When SiMe3(OEt) adsorbed on α-cristobalite SiO2(101) with 2.4 OSiMe3 and 2.4 OH per nm² (adsorbed as the whole molecule, 0.61 per square nanometre) is calculated with r2SCAN+rVV10 (remark: distant slab atoms move, so it may depend on the cell's size; one of several forms of this termination), the substrate deformation energy E_def,sub is 0.34 eV, the energy cost of distorting the adsorbate from its free geometry to its adsorbed geometry is 0.05 eV, the adsorbate-surface interaction energy E_int at the adsorbed geometry is -1.00 eV and the nonlocal dispersion component of E_ads is -0.57 eV.
We ran r2SCAN+rVV10 on Sn(NMe2)4 adsorbed on Si(100)-(2×1), with one Cl on each dimer atom (coverage 0.85 per nm², intact) (remark: the gap nearly closes, so it's sensitive to the cell and method; at best metastable, as a reacted form is lower in r2SCAN+rVV10) and found that its substrate deformation energy E_def,sub is 0.00 eV, its energy cost of distorting the adsorbate from its free geometry to its adsorbed geometry is 0.00 eV, its adsorbate-surface interaction energy E_int at the adsorbed geometry is -0.56 eV and its nonlocal dispersion component of E_ads is -0.42 eV.
When B₂H₆ adsorbate on a clean CoSi₂(111) substrate ending in a Si/Co/Si trilayer (adsorbed as the whole molecule, 0.91 per square nanometre) is calculated with r2SCAN+rVV10 (remark: at best metastable, as a reacted form is lower in r2SCAN+rVV10), the substrate deformation energy E_def,sub is 0.00 eV, the energy cost of distorting the adsorbate from its free geometry to its adsorbed geometry is 0.00 eV, the adsorbate-surface interaction energy E_int at the adsorbed geometry is -0.24 eV and the nonlocal dispersion component of E_ads is -0.17 eV.
We ran r2SCAN+rVV10 on SiH₂(ads) on freestanding ML-MoS₂ (adsorbed as the whole molecule, 0.72 per square nanometre) and found that its substrate deformation energy E_def,sub is 0.02 eV, its energy cost of distorting the adsorbate from its free geometry to its adsorbed geometry is 0.03 eV, its adsorbate-surface interaction energy E_int at the adsorbed geometry is -1.27 eV, its nonlocal dispersion component of E_ads is -0.19 eV, its ΔZPVE upon adsorption is 0.10 eV and its highest normal-mode wavenumber of the adsorbate in the harmonic approximation is 2060 cm^-1.
When SiMe4 adsorbed on hydroxylated rutile SnO2(110), with 4.7 terminal OH and 4.7 bridging OH per nm² (adsorbed as the whole molecule, 0.78 per square nanometre) is calculated with r2SCAN+rVV10, the substrate deformation energy E_def,sub is 0.02 eV, the energy cost of distorting the adsorbate from its free geometry to its adsorbed geometry is 0.01 eV, the adsorbate-surface interaction energy E_int at the adsorbed geometry is -0.46 eV and the nonlocal dispersion component of E_ads is -0.31 eV.
We ran r2SCAN+rVV10 on SiCl₄* on bixbyite Y₂O₃(111) fluorinated with 3.1 bridging F per nm² (adsorbed as the whole molecule, 0.52 per square nanometre) (remark: at best metastable, as a reacted form is lower in r2SCAN+rVV10) and found that its substrate deformation energy E_def,sub is 1.42 eV, its energy cost of distorting the adsorbate from its free geometry to its adsorbed geometry is 3.44 eV, its adsorbate-surface interaction energy E_int at the adsorbed geometry is -6.58 eV, its nonlocal dispersion component of E_ads is -0.45 eV, its ΔZPVE upon adsorption is 0.02 eV and its highest normal-mode wavenumber of the adsorbate in the harmonic approximation is 878 cm^-1.
When 3-hexyne adsorbed on TiN(111), with a full layer of O in the places of the next N, and H on one O in three (adsorbed as the whole molecule, 0.62 per square nanometre) is calculated with r2SCAN+rVV10 (remark: an idealized termination), the substrate deformation energy E_def,sub is 0.02 eV, the energy cost of distorting the adsorbate from its free geometry to its adsorbed geometry is 0.01 eV, the adsorbate-surface interaction energy E_int at the adsorbed geometry is -0.88 eV and the nonlocal dispersion component of E_ads is -0.42 eV.
When AlMe2Cl adsorbed on aminated monoclinic HfO2(001), with 3.8 bridging NH2 and 3.8 bridging OH per nm² (adsorbed as the whole molecule, 0.95 per square nanometre) is calculated with r2SCAN+rVV10 (remark: the surface is metastable, as it has a lower form), the substrate deformation energy E_def,sub is 0.54 eV, the energy cost of distorting the adsorbate from its free geometry to its adsorbed geometry is 0.78 eV, the adsorbate-surface interaction energy E_int at the adsorbed geometry is -3.41 eV and the nonlocal dispersion component of E_ads is -0.45 eV.
We ran r2SCAN+rVV10 on TaBr5 adsorbed on hydroxylated α-Al2O3(0001), with 15.3 bridging OH per nm² (coverage 0.73 per nm², intact) (remark: at best metastable, as a reacted form is lower in r2SCAN+rVV10; a bond of the surface opens) and found that its substrate deformation energy E_def,sub is 2.38 eV, its energy cost of distorting the adsorbate from its free geometry to its adsorbed geometry is 1.18 eV, its adsorbate-surface interaction energy E_int at the adsorbed geometry is -4.78 eV, its nonlocal dispersion component of E_ads is -0.57 eV, its ΔZPVE upon adsorption is 0.01 eV and its highest normal-mode wavenumber of the adsorbate in the harmonic approximation is 243 cm^-1.
We ran r2SCAN+rVV10 on HF on substrate-free graphene (adsorbed as the whole molecule, 0.77 per square nanometre) and found that its substrate deformation energy E_def,sub is 0.00 eV, its energy cost of distorting the adsorbate from its free geometry to its adsorbed geometry is 0.01 eV, its adsorbate-surface interaction energy E_int at the adsorbed geometry is -0.16 eV, its nonlocal dispersion component of E_ads is -0.05 eV, its ΔZPVE upon adsorption is 0.03 eV and its highest normal-mode wavenumber of the adsorbate in the harmonic approximation is 3930 cm^-1.
We ran r2SCAN+rVV10 on H₂S on clean GaSb(110) (adsorbed as the whole molecule, 0.63 per square nanometre) and found that its substrate deformation energy E_def,sub is 0.11 eV, its energy cost of distorting the adsorbate from its free geometry to its adsorbed geometry is 0.02 eV, its adsorbate-surface interaction energy E_int at the adsorbed geometry is -0.91 eV, its nonlocal dispersion component of E_ads is -0.16 eV, its ΔZPVE upon adsorption is 0.06 eV and its highest normal-mode wavenumber of the adsorbate in the harmonic approximation is 2411 cm^-1.
When SiMe3Cl adsorbed on GaN(0001), with NH2 on three in four of the top Ga atoms and NH3 on the rest (adsorbed as the whole molecule, 0.95 per square nanometre) is calculated with r2SCAN+rVV10 (remark: the slab has an unscreened polarization field), the substrate deformation energy E_def,sub is 0.01 eV, the energy cost of distorting the adsorbate from its free geometry to its adsorbed geometry is 0.01 eV, the adsorbate-surface interaction energy E_int at the adsorbed geometry is -0.46 eV and the nonlocal dispersion component of E_ads is -0.27 eV.
When TiCl₄ adsorbed on hydroxylated anatase TiO₂(001) with 4.7 × 10¹⁴ terminal OH per cm² (adsorbed as the whole molecule, 0.78 per square nanometre) is calculated with r2SCAN+rVV10 (remark: the real surface's reconstruction is left out; a bond of the surface opens), the substrate deformation energy E_def,sub is 3.16 eV, the energy cost of distorting the adsorbate from its free geometry to its adsorbed geometry is 2.14 eV, the adsorbate-surface interaction energy E_int at the adsorbed geometry is -6.81 eV, the nonlocal dispersion component of E_ads is -0.55 eV, the ΔZPVE upon adsorption is 0.03 eV and the highest normal-mode wavenumber of the adsorbate in the harmonic approximation is 780 cm^-1.
When hexane adsorbed on bare Cu(111) (adsorbed as the whole molecule, 0.67 per square nanometre) is calculated with r2SCAN+rVV10, the substrate deformation energy E_def,sub is 0.00 eV, the energy cost of distorting the adsorbate from its free geometry to its adsorbed geometry is 0.01 eV, the adsorbate-surface interaction energy E_int at the adsorbed geometry is -0.78 eV and the nonlocal dispersion component of E_ads is -0.50 eV.
When adsorbed CF₄ on β-Si₃N₄(0001) terminated with 6.0 F plus 6.0 NH per nm² (adsorbed as the whole molecule, 0.67 per square nanometre) is calculated with r2SCAN+rVV10, the substrate deformation energy E_def,sub is 0.00 eV, the energy cost of distorting the adsorbate from its free geometry to its adsorbed geometry is 0.00 eV, the adsorbate-surface interaction energy E_int at the adsorbed geometry is -0.28 eV, the nonlocal dispersion component of E_ads is -0.18 eV, the ΔZPVE upon adsorption is 0.01 eV and the highest normal-mode wavenumber of the adsorbate in the harmonic approximation is 1254 cm^-1.
We ran r2SCAN+rVV10 on H2O2 adsorbed on amorphous InGaZnO4 with 6.9 OH per nm² (coverage 0.86 per nm², intact) (remark: one small patch, and a learned potential made the glass; the surface is metastable, as it has a lower form) and found that its substrate deformation energy E_def,sub is 0.28 eV, its energy cost of distorting the adsorbate from its free geometry to its adsorbed geometry is 0.11 eV, its adsorbate-surface interaction energy E_int at the adsorbed geometry is -1.73 eV, its nonlocal dispersion component of E_ads is -0.28 eV, its ΔZPVE upon adsorption is 0.06 eV and its highest normal-mode wavenumber of the adsorbate in the harmonic approximation is 3127 cm^-1.
When HfCp2Me2 adsorbed on Si0.5Ge0.5(100)-(2×1), with one H on each dimer atom (adsorbed as the whole molecule, 0.82 per square nanometre) is calculated with r2SCAN+rVV10 (remark: one random arrangement of the alloy), the substrate deformation energy E_def,sub is 0.01 eV, the energy cost of distorting the adsorbate from its free geometry to its adsorbed geometry is 0.01 eV, the adsorbate-surface interaction energy E_int at the adsorbed geometry is -0.56 eV and the nonlocal dispersion component of E_ads is -0.47 eV.
We ran r2SCAN+rVV10 on SiHMe3 adsorbed on fluorinated β-Ga2O3(010), with 2.9 terminal F and 8.7 bridging F per nm² (coverage 0.73 per nm², intact) (remark: the surface is metastable, as it has a lower form; at best metastable, as a reacted form is lower in r2SCAN+rVV10) and found that its substrate deformation energy E_def,sub is 0.36 eV, its energy cost of distorting the adsorbate from its free geometry to its adsorbed geometry is 0.18 eV, its adsorbate-surface interaction energy E_int at the adsorbed geometry is -1.74 eV and its nonlocal dispersion component of E_ads is -0.32 eV.
We ran r2SCAN+rVV10 on NbCl5 adsorbed on bare NiAl(110) (coverage 1.08 per nm², intact) and found that its substrate deformation energy E_def,sub is 0.32 eV, its energy cost of distorting the adsorbate from its free geometry to its adsorbed geometry is 2.69 eV, its adsorbate-surface interaction energy E_int at the adsorbed geometry is -5.26 eV, its nonlocal dispersion component of E_ads is -0.66 eV, its ΔZPVE upon adsorption is 0.00 eV and its highest normal-mode wavenumber of the adsorbate in the harmonic approximation is 361 cm^-1.
When ZnEt2 adsorbed on hydroxylated wurtzite ZnO(10-10), with 3.0 terminal OH, 3.0 bridging OH and 3.0 H2O per nm² (coverage 0.75 per nm², intact) is calculated with r2SCAN+rVV10, the substrate deformation energy E_def,sub is 0.07 eV, the energy cost of distorting the adsorbate from its free geometry to its adsorbed geometry is 0.09 eV, the adsorbate-surface interaction energy E_int at the adsorbed geometry is -0.99 eV and the nonlocal dispersion component of E_ads is -0.44 eV.
When iPrOH adsorbed on bare Ge(100), with buckled dimers (p(2×2)) (adsorbed as the whole molecule, 0.78 per square nanometre) is calculated with r2SCAN+rVV10, the substrate deformation energy E_def,sub is 0.09 eV, the energy cost of distorting the adsorbate from its free geometry to its adsorbed geometry is 0.07 eV, the adsorbate-surface interaction energy E_int at the adsorbed geometry is -1.22 eV and the nonlocal dispersion component of E_ads is -0.31 eV.
We ran r2SCAN+rVV10 on RuCpEt(CO)2 adsorbed on Mo(110), with half a layer of O in threefold hollows (2×1) (adsorbed as the whole molecule, 0.89 per square nanometre) and found that its substrate deformation energy E_def,sub is 0.87 eV, its energy cost of distorting the adsorbate from its free geometry to its adsorbed geometry is 2.60 eV, its adsorbate-surface interaction energy E_int at the adsorbed geometry is -4.99 eV and its nonlocal dispersion component of E_ads is -1.03 eV.
We ran r2SCAN+rVV10 on H₂S on AlN(0001) with F:top-Al = 3:4 (adsorbed as the whole molecule, 1.00 per square nanometre) (remark: the slab has an unscreened polarization field; a bond of the surface opens) and found that its substrate deformation energy E_def,sub is 0.57 eV, its energy cost of distorting the adsorbate from its free geometry to its adsorbed geometry is 0.02 eV, its adsorbate-surface interaction energy E_int at the adsorbed geometry is -2.41 eV, its nonlocal dispersion component of E_ads is -0.16 eV, its ΔZPVE upon adsorption is 0.11 eV and its highest normal-mode wavenumber of the adsorbate in the harmonic approximation is 2571 cm^-1.
We ran r2SCAN+rVV10 on 2,4-pentanedione (enol tautomer) on bare Ir(111) (adsorbed as the whole molecule, 0.98 per square nanometre) and found that its substrate deformation energy E_def,sub is 0.41 eV, its energy cost of distorting the adsorbate from its free geometry to its adsorbed geometry is 2.38 eV, its adsorbate-surface interaction energy E_int at the adsorbed geometry is -4.44 eV and its nonlocal dispersion component of E_ads is -0.81 eV.
When Ga(NMe2)3 adsorbed on bare bixbyite In2O3(111) (coverage 0.56 per nm², intact) is calculated with r2SCAN+rVV10 (remark: the gap nearly closes, so it's sensitive to the cell and method), the substrate deformation energy E_def,sub is 0.59 eV, the energy cost of distorting the adsorbate from its free geometry to its adsorbed geometry is 1.45 eV, the adsorbate-surface interaction energy E_int at the adsorbed geometry is -5.60 eV and the nonlocal dispersion component of E_ads is -0.84 eV.
When adsorbed HF on bare Al(111) (adsorbed as the whole molecule, 0.91 per square nanometre) is calculated with r2SCAN+rVV10, the substrate deformation energy E_def,sub is 0.00 eV, the energy cost of distorting the adsorbate from its free geometry to its adsorbed geometry is 0.01 eV, the adsorbate-surface interaction energy E_int at the adsorbed geometry is -0.18 eV, the nonlocal dispersion component of E_ads is -0.04 eV, the ΔZPVE upon adsorption is 0.01 eV and the highest normal-mode wavenumber of the adsorbate in the harmonic approximation is 3758 cm^-1.
We ran r2SCAN+rVV10 on MeNH2 adsorbed on bare monoclinic ZrO2(-111) (adsorbed as the whole molecule, 0.75 per square nanometre) and found that its substrate deformation energy E_def,sub is 0.26 eV, its energy cost of distorting the adsorbate from its free geometry to its adsorbed geometry is 0.03 eV, its adsorbate-surface interaction energy E_int at the adsorbed geometry is -1.78 eV and its nonlocal dispersion component of E_ads is -0.25 eV.
We ran r2SCAN+rVV10 on HfCp2Cl2 adsorbed on W(110), with half a layer of O in threefold hollows (2×1) (adsorbed as the whole molecule, 0.88 per square nanometre) and found that its substrate deformation energy E_def,sub is 0.47 eV, its energy cost of distorting the adsorbate from its free geometry to its adsorbed geometry is 1.35 eV, its adsorbate-surface interaction energy E_int at the adsorbed geometry is -3.41 eV and its nonlocal dispersion component of E_ads is -1.05 eV.
We ran r2SCAN+rVV10 on EtSH adsorbed on bare hexagonal La2O3(0001) (adsorbed as the whole molecule, 0.83 per square nanometre) (remark: at best metastable, as a reacted form is lower in r2SCAN+rVV10) and found that its substrate deformation energy E_def,sub is 0.03 eV, its energy cost of distorting the adsorbate from its free geometry to its adsorbed geometry is 0.03 eV, its adsorbate-surface interaction energy E_int at the adsorbed geometry is -0.67 eV and its nonlocal dispersion component of E_ads is -0.27 eV.
When acetylacetone (enol) adsorbed on 4H-SiC(0001), with one H on each top Si atom (coverage 1.02 per nm², intact) is calculated with r2SCAN+rVV10, the substrate deformation energy E_def,sub is 0.00 eV, the energy cost of distorting the adsorbate from its free geometry to its adsorbed geometry is 0.00 eV, the adsorbate-surface interaction energy E_int at the adsorbed geometry is -0.39 eV and the nonlocal dispersion component of E_ads is -0.31 eV.
We ran r2SCAN+rVV10 on adsorbed TiBr₄ on bare Co(0001) (adsorbed as the whole molecule, 1.19 per square nanometre) and found that its substrate deformation energy E_def,sub is 0.27 eV, its energy cost of distorting the adsorbate from its free geometry to its adsorbed geometry is 3.35 eV, its adsorbate-surface interaction energy E_int at the adsorbed geometry is -6.95 eV, its nonlocal dispersion component of E_ads is -0.91 eV, its ΔZPVE upon adsorption is -0.01 eV and its highest normal-mode wavenumber of the adsorbate in the harmonic approximation is 312 cm^-1.